Calculated properties

[r2SCAN] Ni3Zn3Ga2 [Pmmm]: calculated band gap = 0.0 eV
[HSE06+D3(BJ)] C4HN5 [P21/c], at 4 GPa: calculated band gap = 4.9 eV
[PBEsol] Pt3Ni3Ge4 [Cm]: calculated band gap = 0.0 eV
[HSE06] Cs2SnF6 [Fm-3m]: calculated band gap = 8.2 eV
[HSE06] Sr2Ca4SeTe5 [C2/m], -2% uniaxial strain along [010]: calculated band gap = 2.3 eV
[r2SCAN] Co4Pt3Ni [Immm]: calculated band gap = 0.0 eV
[HISS+SOC] SnSe [P21/m], -3% uniaxial strain along [100], other dimensions held: calculated band gap = 0.7 eV [lab value: unstrained SnSe (orthorhombic, Pnma): band gap = 0.9 eV]
[optB88-vdW] MgZn3Se2Te2 [Cmmm], on the lattice of MgCd3Se2Te2: calculated band gap = 0.0 eV
[MN12-SX] Pb2Sc2O5 [P4/mmm]: calculated band gap = 1.8 eV
[r²SCAN+SOC] Zr5TaRu8Ga2 [P2/m]: calculated band gap = 0.0 eV
[HSE12s] Na2OsCl6 [R-3], -1.5% biaxial strain in the (0001) plane (remark: doubtful): calculated band gap = 1.8 eV
[r2SCAN] Nb2W5 [R-3m], +1% biaxial strain in the (11-20) plane: calculated band gap = 0.0 eV